{"compound": "Hf₀.₅Zr₀.₅O₂ with the monoclinic P21/c crystal structure", "system": "clamped to the polar phase's (101) plane at -2% biaxial strain, in its own lowest orientation, one quasi-random Hf16Zr16O64 cell", "method": "r2SCAN+rVV10", "remark": "the monoclinic phase is strongly distorted", "volumetric mass density [g/cm³]": 7.932, "effective frequency of the polar lattice vibrations [cm-1]": 267}
{"compound": "bare Ru(0001)", "system": "(cyclopentadienyl)tris(dimethylamido)hafnium adsorbed on a full inhibitor layer of 1,2,4-triazole (bound by triazole → C2H3N3*; 3.8 per nm²), less one molecule per cell,, 1.57 nm² cell", "method": "transition-state theory on optB88-vdW//r2SCAN+rVV10", "remark": "not checked against measurements; with estimated vibrations", "activation energy for molecular desorption from the Arrhenius equation at 250 °C [eV]": 1.19, "lg(k_des/s⁻¹), molecular desorption, T = 150 °C": 5.0, "lg(k_des/s⁻¹), molecular desorption, T = 250 °C": 7.7, "lg(k_des/s⁻¹), molecular desorption, T = 350 °C": 9.5}
{"compound": "sinoite (disilicon dinitride oxide)", "system": "aluminum dopant on a silicon site neighboring a nitrogen vacancy (Al_Si–V_N), charge +1, spin 1/2, about C1 symmetry, nucleus: Si with 1 O at 1.62 Å and 3 N at 1.71 to 1.75 Å, 2.89 Å from the atom with the most spin", "method": "HSE06", "remark": "this charge is never the stable one; not fully relaxed; the isotropic part lacks core polarization", "weakest principal silicon-29 hyperfine coupling [MHz]": -11.7, "²⁹Si hyperfine parameter A2 (principal values ordered by magnitude) [MHz]": -11.9, "largest-magnitude principal component of A(²⁹Si) [MHz]": -15.7}
{"compound": "F/Al(100) with 25.1 F atoms nm⁻² adsorbed on the originally clean surface", "system": "1.27 nm² cell", "method": "r2SCAN+rVV10", "remark": "a rebuilt layer, which a real surface needn't reach", "broken back-bond count per simulation cell": 60}
{"compound": "free-standing cubic (P4̄3m) HfO₂(111) slab with 5 cation layers", "system": "at +1.5% biaxial strain, bare, held to its symmetry", "method": "one-shot HSE06 on r2SCAN+rVV10 orbitals and geometries", "remark": "not checked against measurements; keeps its phase only while its symmetry is held; the k-mesh can miss a band edge", "IP of the P+ surface [eV]": 7.63, "ionisation energy at the polarisation's negative face [eV]": 7.58, "Eea (positively polarised face) [eV]": 2.06, "E_vac − E_CBM at the negative polar face [eV]": 2.02, "theoretical electronic band gap (counting any surface states) [eV]": 5.57}
{"compound": "reaction AlCl(OH)(g) + e⁻ → AlCl(g) + OH⁺(g) + 2e⁻", "method": "PBE0-D3(BJ)//ωB97X-D3(BJ)", "remark": "not checked against measurements", "thermodynamic threshold (T = 0 K) [eV]": 16.35}
{"compound": "aqueous conversion of [Ce(C2H4NO2)(OH)(H2O)5]⁺ (distorted dodecahedral, doublet, ligand bound by 1 amine N and 1 carboxyl O) to [Ce(C2H4NO2)(OH)(H2O)4]⁺ (pentagonal bipyramidal, doublet, ligand bound by 1 amine N and 1 carboxyl O)", "system": "balanced by liquid water; ligand, in any protonation state: glycinate", "method": "r2SCAN-D4/SMD//B3LYP-D4 with no outer waters", "remark": "not checked against measurements; Ce's f orbital was held fixed, which can move it by several kJ/mol", "ΔG° at 25 °C [kJ mol⁻¹]": 3.4}
{"compound": "Si(001)-(2×1):H surface, apart from the reacting sites", "system": "reaction SiH3Cl(g) → SiH2Cl* + H* (dissociative adsorption) at the two atoms of one dimer (bare Si and bare Si), 2.36 nm² cell", "method": "rev-vdW-DF2//r2SCAN+rVV10", "remark": "not checked against measurements", "adsorption energy before reaction, E(adsorbed) − E(separated) [eV]": -0.39, "reaction energy ΔE, separated reactants → product [eV]": -2.23}
{"compound": "bilayer of H-MoSTe (S-Mo-Te from the bottom) on WSe2 in AbA AcA stacking", "system": "sites lettered from the bottom, anions in capitals, strained to a common lattice", "method": "LDA", "remark": "not checked against measurements", "ΔE relative to AbA BaB stacking [meV per unit cell]": 73.65, "vertical distance between the nearest atomic planes of adjacent layers [Å]": 3.640, "Δφ (electrostatic potential in vacuum, above minus below) [mV]": 1342.0}
{"compound": "reduced-density amorphous InGaZnO₄ (ρ = 5.53 g cm⁻³)", "system": "In atom (bonded to 6 O; 3.89 Å from the defect) at an O vacancy (charge +2; the missing O was bonded to 2 In and 1 Zn; nearest metals In at 2.2 Å, In at 2.4 Å, Zn at 2.6 Å, Zn at 3.7 Å and Zn at 3.7 Å)", "method": "HSE06 on r2SCAN geometries", "remark": "such values missed their lab check, which had only other elements; a learned potential made the glass", "¹¹⁵In C_Q [MHz]": -105}
{"compound": "gaseous AlHMe", "system": "name: hydrido(methyl)aluminium", "method": "ωB97M-V//ωB97X-D3(BJ)", "Al 3p character of the added electron's orbital in the geometry-optimised anion [%]": 47, "Al 3s character of the added electron's orbital in the geometry-optimised anion [%]": 31, "H 1s character of the added electron's orbital in the geometry-optimised anion [%]": 9, "C 2p character of the added electron's orbital in the geometry-optimised anion [%]": 6, "contribution from outside the free atoms' occupied shells to the extra electron's orbital in the optimised anion [%]": 6, "root-mean-square (RMS) radius of the orbital occupied by the extra electron in the geometry-optimized anion [Å]": 2.1}
{"compound": "ion-pair production in the gas phase (e + SiF₂(NH₂) → SiF₂⁺ + NH₂⁻ + e)", "method": "B2GP-PLYP-D3(BJ)//ωB97X-D3(BJ)", "remark": "not checked against measurements", "thermodynamic threshold (T = 0 K) [eV]": 12.57}